Simulation summary

fully quasi-harmonic phonons in HSE06 (with r2SCAN's k-mesh correction) predicts that CdMg₂₃Sr₆ [Fm-3m, No. 225] has an average linear thermal expansion coefficient at 300 K (HSE06, full QHA) of 23.0 10⁻⁶/K. fully quasi-harmonic phonons in HSE06 (with r2SCAN's k-mesh correction) predicts that zinc tin nitride [P-4m2, No. 115] has an average linear thermal expansion coefficient at 300 K (HSE06, full QHA) of 4.5 10⁻⁶/K. fully quasi-harmonic phonons in HSE06 (with r2SCAN's k-mesh correction) gives CaAs₂O₆ [P-31m, No. 162] an average linear thermal expansion coefficient at 300 K (HSE06, full QHA) of 6.1 10⁻⁶/K. fully quasi-harmonic phonons in HSE06 (with r2SCAN's k-mesh correction) gives Mg₄Si₆O₆N₆Te [P-43m, No. 215] an average linear thermal expansion coefficient at 300 K (HSE06, full QHA) of 3.7 10⁻⁶/K. fully quasi-harmonic phonons in HSE06 (with r2SCAN's k-mesh correction) predicts that hafnium(IV) oxide [Pbcn, No. 60] has an average linear thermal expansion coefficient at 300 K (HSE06, full QHA) of 2.7 10⁻⁶/K. In the lab, HfO2 (monoclinic, P21/c) shows a linear thermal expansion coefficient of 6.3 10⁻⁶/K (298 to 1773 K). fully quasi-harmonic phonons in HSE06 (with r2SCAN's k-mesh correction) gives RhBO3 [R-3c] an average linear thermal expansion coefficient at 300 K (HSE06, full QHA) of 3.9 10⁻⁶/K. fully quasi-harmonic phonons in HSE06 (with r2SCAN's k-mesh correction) predicts that zircon-type YAsO4 [I41/amd] has an average linear thermal expansion coefficient at 300 K (HSE06, full QHA) of 4.4 10⁻⁶/K. fully quasi-harmonic phonons in HSE06 (with r2SCAN's k-mesh correction) predicts that GaSiPN₄ [R-3, No. 148] has an average linear thermal expansion coefficient at 300 K (HSE06, full QHA) of 1.5 10⁻⁶/K. fully quasi-harmonic phonons in HSE06 (with r2SCAN's k-mesh correction) predicts that C40 tantalum disilicide [P6₂22, No. 180] has an average linear thermal expansion coefficient at 300 K (HSE06, full QHA) of 6.9 10⁻⁶/K. As measured, it has a linear thermal expansion coefficient of 9 10⁻⁶/K (hexagonal, 273 to 1273 K). fully quasi-harmonic phonons in HSE06 (with r2SCAN's k-mesh correction) gives ordered Ga₀.₂₅Al₀.₇₅N [P-43m, No. 215] an average linear thermal expansion coefficient at 300 K (HSE06, full QHA) of 3.1 10⁻⁶/K. fully quasi-harmonic phonons in HSE06 (with r2SCAN's k-mesh correction) predicts that phenacite (beryllium orthosilicate) has an average linear thermal expansion coefficient at 300 K (HSE06, full QHA) of 3.0 10⁻⁶/K. In the lab, it shows a linear thermal expansion coefficient of 6.36 10⁻⁶/K (phenacite, 298 to 1273 K). fully quasi-harmonic phonons in HSE06 (with r2SCAN's k-mesh correction) predicts that delafossite copper aluminum dioxide [R-3m, No. 166] has an average linear thermal expansion coefficient at 300 K (HSE06, full QHA) of 6.6 10⁻⁶/K. When it is measured, the linear thermal expansion coefficient is 11 10⁻⁶/K (delafossite, along a). fully quasi-harmonic phonons in HSE06 (with r2SCAN's k-mesh correction) gives Li2BeGeS4 [I-4] an average linear thermal expansion coefficient at 300 K (HSE06, full QHA) of 11.9 10⁻⁶/K. fully quasi-harmonic phonons in HSE06 (with r2SCAN's k-mesh correction) gives Ga₃ScS₆ [P-31c, No. 163] an average linear thermal expansion coefficient at 300 K (HSE06, full QHA) of 11.7 10⁻⁶/K. fully quasi-harmonic phonons in HSE06 (with r2SCAN's k-mesh correction) gives Al₂LiPS₂ [I-4m2, No. 119] an average linear thermal expansion coefficient at 300 K (HSE06, full QHA) of 7.5 10⁻⁶/K.